First-principles data

| compound | space group | case | functional | remark | result |
|---|---|---|---|---|---|
| the reaction CHC* → CH* + C* on Si-terminated HfSi(210) (axes b < c < a) | - | - | rev-vdW-DF2 | the surface itself rearranges | d(C–C) at the saddle point for the bond being cleaved 2.27 angstrom; magnitude of the imaginary frequency at the transition state in the rigid-slab approximation 149 cm-1; q_ads(TS), net Bader charge -3.11 e; change in forward activation energy on including zero-point energy -0.07 eV |
| cleavage of the Si–Si bond in the Si cluster model Si(OH)F₂-SiH₃ by aqueous HF₂⁻ | - | 3 additional explicit water molecules, 1 M etchant, associative mechanism | r2SCAN-D4/SMD//B3LYP-D4 | this method missed its lab check | Gibbs free energy barrier at 25 °C (largest rise from the reactants or any preceding minimum) 56.9 kJ/mol; log10(k_Eyring/s⁻¹) per bond at 25 °C with 1 mol/L etchant 2.8 |
| the reaction Mo((CH3)3CN)2(HN(CH3)2)N* → Mo((CH3)3CN)2N* + HN(CH3)2* on Mo/N-terminated β-Mo2N(001) | - | - | harmonic transition-state theory on r2SCAN+rVV10//rev-vdW-DF2 | the same calculation in rev-vdW-DF2 missed its lab check on barriers; the program warned about an electronic state | lg(k_fwd/s⁻¹) at 200 °C 9.9; lg(k_fwd/s⁻¹) at 300 °C 10.3; lg(k_fwd/s⁻¹) at 400 °C 10.5; log10 of the backward rate constant in site⁻¹ s⁻¹ at 300 °C and unit coverages 3.0 |
| low-density amorphous InGaZnO₄ (4.75 g/cm³) | - | 11 non-hydroxyl O atoms (those within 4 Å of the defect) at interstitial H (charge +1; as a hydroxyl; nearest metals Ga at 2.6 Å, In at 2.8 Å, Ga at 2.9 Å, Zn at 3.0 Å and Zn at 3.4 Å) | r2SCAN meta-GGA | not checked against measurements; a learned potential made the glass; without the cell's charged background, about 0.2 eV higher per unit of positive charge | average initial-state O 1s core-level binding energy shift relative to the same atoms in the defect-free structure 0.22 eV |
| theta-alumina | - | Hᵢ-F_O pair, lowest formation energy configuration for each q | HSE06 hybrid DFT | the pair may not be bound; not checked against measurements | relaxation volume for q = +2, E_F at the VBM 4.7 Å^3; relaxation volume at charge +2, Fermi level at the bottom of the conduction band 19.2 Å^3; strain derivative of the defect formation energy, dE_f/dε, for biaxial tension in the (001) plane, q = +2, E_F at the VBM -107 meV/%; formation energy change per unit tensile strain under [100] uniaxial stress, q = +2, E_F at the valence band maximum -21 meV/% |
| BCl3 adsorbed on a free monolayer of WSe2 | - | coverage 0.66 per nm², intact | r2SCAN+rVV10 | not checked against measurements | binding energy to the surface (negative if bound) -0.36 eV |
| near-interface O vacancy in Al₂O₃/4H-SiC(0001) | - | 0.8 Å into the amorphous Al2O3 from interface 1, the Si face, (0001), of 4H-SiC against Al2O3, total charge +1, reaction: H in the O vacancy → the vacancy + H on a nearby anion | HISS + transition-state theory with a kT/h prefactor | one path at one site in one model; not checked against measurements | log10(k_f/s⁻¹) with zero-point energy correction at 125 °C -22.6; log10(k_f/s⁻¹) with zero-point energy correction at 400 °C -7.9 |
| cubic BAs | F-43m | interstitial P, charge -1, no free-carrier scattering, 1e20 defects/cm³ | r2SCAN + T-matrix and Boltzmann transport | this method missed its lab check on dopants that give free carriers | lattice contribution to the thermal conductivity at 200 K 183 W/mK; lattice contribution to the thermal conductivity at 400 K 104 W/mK; lattice contribution to the thermal conductivity at 600 K 81.3 W/mK |
| B3 aluminum arsenide | - | F_As center, charge state 0, off-center F resembling a vacancy-interstitial pair, defect density 1e20 cm⁻³ | HSE06 (partly with r2SCAN force constants) + T-matrix and Boltzmann transport | the same calculation in r2SCAN missed its lab check | suppression of the phonon thermal conductivity at 300 K 70 %; 1/κ_defective − 1/κ_pristine at 300 K 23 m K/kW |
| isolated neutral V–Ni diatomic system | - | pair energy minus the sum of the isolated-atom energies, lowest state found | scalar-relativistic PBE0 | not checked against measurements | energy relative to the separated atoms at R = 1.8 Å -0.564 eV; energy relative to the separated atoms at R = 2 Å -1.181 eV |
| Si₀.₅Ge₀.₅(100)(2×1) with two Cl per dimer (one on each atom) | - | etch step (*Ge)2(*SiCl)GeCl + HCl(g) → (*Ge)(*SiCl)GeCl2 + *GeH (HCl breaking the Ge-Ge back bond), initial d(Ge–Cl) = 2.16 Å, d(Ge–Ge) = 2.44 and 2.45 Å, d(Ge–Si) = 2.47 Å at the reacting Ge, 2.45 Å bond cleaved, 1.22 nm² supercell | r2SCAN+rVV10 | its k-points omit Γ, so the gap may be too wide; one random arrangement of the alloy | calculated pre-reaction bandgap of the thin slab with surface states 1.48 eV; calculated electronic band gap of the thin slab in the transition structure, with surface states included 1.10 eV; calculated E_g of the thin slab with adsorbed products, surface states included 1.55 eV |
| gaseous GeFI3 | - | name: fluorotriiodogermane | B2GP-PLYP-D3(BJ)//ωB97X-D3(BJ) | not checked against measurements; probably a little low, as the bonds to iodine come out too short | vertical electron affinity (VEA) 1.39 eV; vertical detachment energy of the anion 3.03 eV |
| amorphous In-Ga-Zn oxide (In:Ga:Zn = 2:1:3) | - | O atom (neighbours Ga at 1.86 Å (which has 4 O), Zn at 2.11 Å (4 O), Zn at 2.13 Å (4 O), In at 2.19 Å (5 O); 2.4 Å from the defect) at an O vacancy holding one H (charge +1; as H on metal; the missing O was bonded to 2 In, 1 Ga and 1 Zn; nearest metals In at 2.1 Å, In at 2.3 Å, Ga at 2.3 Å, Zn at 3.0 Å and Zn at 3.4 Å) | r2SCAN ΔSCF | not checked against measurements; a learned potential made the glass; without the cell's charged background, about 0.2 eV higher per unit of positive charge | E_B(O 1s) − ⟨E_B(O 1s, defect-free film)⟩ 0.46 eV |
| t-hafnium oxide | - | N_O center | r2SCAN with HSE06 band edges | an unsure finite-size correction; a charge may not be stable; the host's gap may be too narrow; this method missed its lab check | (5+/4+) defect level above the top of the valence band 1.73 eV; (5+/4+) defect level below the bottom of the conduction band 4.63 eV |
| gas-phase reaction Al(C2H5)2I → AlH(C2H5)I + C2H4 | - | - | PBE0-D3(BJ) | the same calculation in ωB97M-V missed its lab check | molar enthalpy of reaction at 298 K 140.2 kJ/mol; reaction entropy at 298 K and 1 bar 152 J/(mol K) |
| N dopant at the O site of amorphous In-Ga-O with cation ratio In:Ga = 3:1 | - | parent site O, CN = 4: Ga 2.01 Å, In 2.07 Å, In 2.08 Å, In 2.28 Å, Fermi level: CBM, references: ½N₂, ½O₂ | r2SCAN meta-GGA | a learned potential made the glass; not checked against measurements, and a related check on crystals missed; one site in one model | E_form, charge state +1 5.02 eV; E_form, charge state -1 4.17 eV |
| aqueous cleavage of the Si-O bond of SiH3-OSiH3 (a cluster model of hydrogen silsesquioxane) by acid hydrolysis with H3O⁺ | - | 3 additional explicit water molecules, 1 M etchant, associative mechanism | r2SCAN-D4/SMD//B3LYP-D4 | this method missed its lab check; no saddle was found, so a constrained structure stands in for it; in ωB97M-V/SMD it lies below a neighboring minimum, so is no barrier from that side; probably too high, as the hydronium must stay beside the bond | free energy of the Si–O bond-forming transition state TS1 relative to the isolated reactants at 25 °C 71.3 kJ/mol |
| isolated neutral Te–Pt diatomic system | - | lowest-lying state found, central collision (b = 0), energy in the centre-of-mass frame | scalar-relativistic PBE0 | not checked against measurements | internuclear separation at closest approach for E = 300 eV 1.018 angstrom; internuclear separation at closest approach for E = 1000 eV 0.765 angstrom; internuclear separation at closest approach for E = 3000 eV 0.563 angstrom |
| amorphous In-Ga-Zn-O (In:Ga:Zn = 4:1:1) | - | O atom (bonded to 4 In; 3.29 Å from the defect) at interstitial H (charge +1; as a hydroxyl; nearest metals Ga at 2.4 Å, In at 2.7 Å, In at 2.7 Å, Ga at 2.9 Å and Ga at 3.1 Å) | r2SCAN meta-GGA | such values missed their lab check; a learned potential made the glass; the sign means little, as η is near 1 | nuclear quadrupole coupling constant C_Q of ¹⁷O 2.53 MHz; asymmetry η_Q of the quadrupole coupling tensor 0.90 |
| α-quartz silica | - | Ge_Si-As_Si pair, charge 0, spin 1/2, about C1 symmetry, nucleus: O with 1 Ge at 1.75 Å and 1 As at 1.86 Å, 1.86 Å from the atom with the most spin | r2SCAN on HSE06 geometries | this charge is never the stable one; in a test radical the isotropic part was over 25% off the all-electron value | ¹⁷O A_iso -103 MHz; anisotropic ¹⁷O hyperfine coupling constant b (A∥ = a + 2b) -50.5 MHz |
| Hf | P63/mmc | I1 stacking fault on (0001), under 2% compressive biaxial strain in the plane | RPBE on r2SCAN geometries | not checked against measurements | fault energy per unit area 161 mJ/m² |
| the reaction CH2CCHCCH* → CH2CCHC* + CH* on Ni/Si-terminated NiSi(111) | - | - | rev-vdW-DF2 | the saddle has no imaginary mode on a rigid slab; a much lower path may exist | d(C–C) at the saddle point for the bond being cleaved 2.54 angstrom; q_ads(TS), net Bader charge -3.65 e; change in forward activation energy on including zero-point energy -0.08 eV |
| amorphous Si3N4 with 4.3 NH2 and 4.3 NH per nm² | - | reaction N-H* + MoCl5 → N-MoCl4* + HCl at a full inhibitor layer of butylamine (bound by BuNH2 → C4H11N*; 1.7 per nm²), less one molecule per cell,, 1.16 nm² cell, gas at 10 Pa | transition-state theory on optB88-vdW//r2SCAN+rVV10 | not checked against measurements; an unconfirmed saddle; its edge-sharing tetrahedra may be unusually reactive; one patch of a glass that a learned potential made; the slab has a lower form; with estimated vibrations | Arrhenius parameter E_a for the rate constant from the adsorbed state at 400 °C 0.46 eV; log10[k(400 °C)/s⁻¹] for the adsorbed precursor state reacting 9.8; decadic logarithm of the reverse reaction rate constant, k in s⁻¹, at 400 °C 9.9; log10 of the reactive uptake coefficient at 400 °C 0.0 |
| RuO₂(110)-supported Ru_4 cluster (bare support) | - | unreacted adsorbed state | RPBE | the same calculation in r2SCAN+rVV10 missed its lab check; the slab's magnetism may be an artefact | energy of the heaped or upright form less the flat-lying form 0.86 eV |